Computed values

gaseous H2NCH2CH2NH2, name: ethylenediamine / binary-encounter-Bethe (BEB) theory on Hartree-Fock orbitals with an ωB97M-V threshold (remark: not checked against measurements) / Maxwellian electron-impact ionization rate coefficient at T_e = 2 eV 2.6e-16 m³/s / Maxwellian electron-impact ionization rate coefficient at T_e = 3 eV 2e-15 m³/s / Maxwellian electron-impact ionization rate coefficient at T_e = 5 eV 1.3e-14 m³/s / Maxwellian electron-impact ionization rate coefficient at T_e = 10 eV 6.7e-14 m³/s
gaseous CH2FCF2, name: 1,1,2-trifluoroethyl radical / binary-encounter-Bethe (BEB) theory on Hartree-Fock orbitals with an ωB97M-V threshold (remark: not checked against measurements) / Maxwellian electron-impact ionization rate coefficient at T_e = 2 eV 5.1e-17 m³/s / Maxwellian electron-impact ionization rate coefficient at T_e = 3 eV 4.4e-16 m³/s / Maxwellian electron-impact ionization rate coefficient at T_e = 5 eV 3.6e-15 m³/s / Maxwellian electron-impact ionization rate coefficient at T_e = 10 eV 2.7e-14 m³/s
gaseous InBr3(py), name: tribromo(pyridine)indium / binary-encounter-Bethe (BEB) theory on Hartree-Fock orbitals with an ωB97M-V threshold (remark: not checked against measurements) / Maxwellian electron-impact ionization rate coefficient at T_e = 2 eV 8.3e-16 m³/s / Maxwellian electron-impact ionization rate coefficient at T_e = 3 eV 6.7e-15 m³/s / Maxwellian electron-impact ionization rate coefficient at T_e = 5 eV 4.1e-14 m³/s / Maxwellian electron-impact ionization rate coefficient at T_e = 10 eV 2e-13 m³/s
gaseous RuHF3, name: trifluorohydridoruthenium / binary-encounter-Bethe (BEB) theory on Hartree-Fock orbitals with an ωB97M-V threshold (remark: not checked against measurements; Hartree-Fock's electronic state may differ from DFT's; a ground state's spin is unsure) / Maxwellian electron-impact ionization rate coefficient at T_e = 2 eV 7.2e-17 m³/s / Maxwellian electron-impact ionization rate coefficient at T_e = 3 eV 6.9e-16 m³/s / Maxwellian electron-impact ionization rate coefficient at T_e = 5 eV 5.5e-15 m³/s / Maxwellian electron-impact ionization rate coefficient at T_e = 10 eV 3.6e-14 m³/s